DFT results

According to MACE-MPA-0 (machine-learned potential), La2Pd2Te (P4/mbm) has a formation energy per atom of -1.05 eV per atom.

At the AM05 level, RhNi2Zn3 (P4/mmm) (remark: doubtful: it includes the strain energy of another functional's geometry) shows a formation energy per atom of -0.31 eV per atom.

According to MACE-MPA-0 (machine-learned potential), ZrCoSi (P4/nmm) has a formation energy per atom of -0.88 eV per atom.

According to DFT (r2SCAN), Rb4AlIn2GaAs4O2 (P1) has a formation energy per atom of -1.04 eV per atom.